Calculated properties

| Crystal | Case | Theory | Remark | Activation energy from the adsorbed state [eV] | Barrier height relative to the separated reactants [eV] | Reverse barrier from the adsorbed products [eV] |
|---|---|---|---|---|---|---|
| (101)-oriented α-cristobalite SiO₂ with 4.9 single surface silanol groups per square nanometer | etch step (*NH)Si(CH3)3 + HF(g) + H2O(g) → *NH2 + H2O(g) + SiF(CH3)3(g) (HF breaking the last Si-N back bond, with H2O as the proton's relay), 1.63 nm² surface cell | HSE06-D3(BJ)//r²SCAN+rVV10 with a CCSD(T) cluster correction | r2SCAN+rVV10 missed its lab check on barriers | 0.75 | -0.57 | 0.99 |